Calculated properties

crystal, space group, observed, functional, shear modulus [GPa], tensile modulus [GPa], Poisson ratio (ν), crystallographic density Dx [g cm⁻³], bulk modulus [GPa], elastic anisotropy index Aᵁ
Pd1 Pt7 Si2, No. 139, -, DFT (r2SCAN), 71.7, 195, 0.36, 16.5, 232, 0.61
Ge2 In1 La1, No. 105, -, DFT (r2SCAN), 24.7, 65.1, 0.32, 6.77, 59.0, 0.50
Ca1 N3 Ru1, No. 10, -, DFT (r2SCAN), 48.6, 123, 0.27, 4.79, 58.8, 4.7
Au2 Ca7 Pd2, No. 44, -, DFT (r2SCAN), 16.1, 42.6, 0.32, 4.83, 40.2, 0.56
Sc3FeGe3, C2/m, -, DFT (r2SCAN), 64.2, 158, 0.23, 5.40, 99.3, 0.13
Ba1 Co4 O12 Sr3, No. 1, -, r²SCAN+U, 42.5, 110, 0.29, 5.48, 86.8, 1.6
Ni1 P1 Sm1, No. 194, -, DFT (r2SCAN), 62.2, 161, 0.29, 7.52, 125, 0.22
RuZn3, Pm-3m, -, DFT (r2SCAN), 68.5, 180, 0.31, 9.24, 160, 1.1
Cu2 Mg3 Sr2, No. 12, -, DFT (r2SCAN), 19.1, 48.3, 0.27, 3.50, 34.0, 0.85
Cd1 S4 Sn1 Tl2, No. 121, -, r²SCAN+rVV10, 15.0, 39.4, 0.31, 6.29, 33.4, 1.1
MgZn2Al2, I4/mmm, -, DFT (r2SCAN), 32.3, 84.5, 0.31, 3.96, 72.5, 1.3
Ni1 O3 Ti1, No. 1, Ni1 O3 Ti1 (R-3): density 5.097 g/cm³, r²SCAN+U, 89.6, 234, 0.30, 5.06, 198, 0.06
C1 Hf1 Se1 Ti1, No. 186, -, DFT (r2SCAN), 120, 290, 0.21, 8.97, 166, 0.06
B6 Ge2 O16 Sr3, No. 2, -, DFT (r2SCAN), 51.0, 129, 0.27, 4.10, 89.3, 0.84
Al1 Co1 Cr1 Ir1, No. 216, -, DFT (r2SCAN), 102, 266, 0.31, 10.8, 228, 2.1
Au4 Ba2 Ga1 Si3, No. 115, -, DFT (r2SCAN), 38.2, 99.1, 0.30, 9.35, 81.6, 0.45
Hf1 Si2 Zr3, No. 42, -, DFT (r2SCAN), 99.4, 240, 0.21, 7.33, 136, 0.12
As2 Cu2 Y1, No. 164, -, DFT (r2SCAN), 26.7, 73.3, 0.37, 6.54, 96.3, 3.0
Al3 Cu1 Rh4, No. 47, -, DFT (r2SCAN), 102, 264, 0.29, 8.85, 214, 0.39
Ba1 Ge1 O4 Zn1, No. 173, -, DFT (r2SCAN), 29.6, 78.8, 0.33, 5.07, 76.7, 0.17
ScRh3Ga2, Cmmm, -, DFT (r2SCAN), 74.5, 198, 0.33, 9.49, 188, 0.56
O9 Ti3 V2, No. 15, "density 4.48 g/cm³ (schreyerite, calculated from X-ray cell)", r²SCAN+U, 99.9, 260, 0.30, 4.45, 218, 0.25
Cu2 La4 N1, No. 12, -, DFT (r2SCAN), 18.9, 50.6, 0.34, 6.62, 51.9, 0.42
Br5 Sn2 Tl1, No. 140, -, r²SCAN+rVV10, 11.1, 27.9, 0.25, 5.71, 18.8, 0.26
C1 Cr1 Y2 Zn1, No. 123, -, DFT (r2SCAN), 65.5, 159, 0.21, 5.27, 91.5, 0.50
Co2 Nb1 Ni1, No. 123, -, DFT (r2SCAN), 130, 328, 0.27, 9.42, 234, 0.36
Ge1 N2 Ti4 Zn1, No. 187, -, DFT (r2SCAN), 103, 257, 0.24, 5.76, 165, 0.02
Ca1 Cu1 Pd1 Si2, No. 119, -, DFT (r2SCAN), 51.6, 134, 0.30, 5.27, 108, 0.23
Ge5 Pt6, No. 11, -, DFT (r2SCAN), 55.6, 150, 0.35, 14, 162, 0.54
Pd1 Pt1 Zn2, No. 123, -, DFT (r2SCAN), 68.2, 181, 0.33, 12.8, 179, 0.76
Ba2Rh2GeSi, P4mm, -, r²SCAN+rVV10, 21.3, 53.0, 0.24, 5.77, 26.6, 4.5
Sr4Cu3Zn, Pmm2, -, DFT (r2SCAN), 13.0, 33.6, 0.29, 4.33, 25.1, 1.7